Calculated properties

When the gas-phase reaction Ta(OMe)5 + HF → TaF(OMe)4 + MeOH is calculated with CCSD(T)//PBE0-D3(BJ) (remark: not checked against measurements), the reaction enthalpy ΔH_r at T = 298 K is -39.7 kJ/mol. When the gas-phase reaction GeH3(hmds) → GeH2 + SiMe3(NHSiMe3) (hmds: bis(trimethylsilyl)amido) is calculated with PBE0-D3(BJ) (remark: not checked against measurements), the reaction enthalpy ΔH_r at T = 298 K is 160.0 kJ/mol and the molar reaction entropy Δ_rS_m at 298 K and 1 bar is 172 J/(mol K). When the gas-phase protolysis SnCl4 + CH3OH → Sn(CH3O)Cl3 + HCl is calculated with PBE0-D3(BJ)//ωB97X-D3(BJ), the enthalpy change of the reaction at 298 K is 54.7 kJ/mol. We ran ωB97M-V//PBE0-D3(BJ) on the gas-phase reaction HiPr-amd → CH3CH(CH3)NHC(CH3)N + CH3CHCH3 (HiPr-amd: N,N'-diisopropylacetamidine) (remark: not checked against measurements) and found that its reaction enthalpy Δ_rH at T = 298 K is 321.8 kJ/mol. When the gas-phase reaction Al(hfac)I2 → Al(hfac)I + I (hfac: hexafluoroacetylacetonate) is calculated with r2SCAN+rVV10//PBE0-D3(BJ) (remark: not checked against measurements), the reaction enthalpy Δ_rH at T = 298 K is 275.4 kJ/mol. When the gas-phase protolysis Pt(CH3)2(cod) + N2H4 → Pt(NH2NH)(CH3)(cod) + CH4 (cod: 1,5-cyclooctadiene) is calculated with ωB97M-V//ωB97X-D3(BJ) (remark: this method missed its lab check on transition metals' reaction enthalpies), the enthalpy change of the reaction at 298 K is -30.9 kJ/mol, the ΔG of reaction at 100 °C and 1 bar is -20.3 kJ/mol, the ΔG of reaction at 200 °C and 1 bar is -17.4 kJ/mol, the ΔG of reaction at 300 °C and 1 bar is -14.4 kJ/mol and the ΔG of reaction at 400 °C and 1 bar is -11.5 kJ/mol. We ran CCSD(T)//ωB97X-D3(BJ) on the gas-phase reaction Si(CH3)3(OCH3) + SiH3OH → Si(CH3)3(OSiH3) + CH3OH (second reactant: a molecular model of a lone silanol, in its smallest model; surface modeled: silica) (remark: not checked against measurements) and found that its enthalpy change of the reaction at 298 K is -18.1 kJ/mol. We ran ωB97M-V//PBE0-D3(BJ) in PySCF on the gas-phase reaction GaMe2Cl + H2O → GaMeCl(OH) + CH4 (remark: not checked against measurements) and found that its reaction enthalpy ΔH_r at T = 298 K is -71.3 kJ/mol.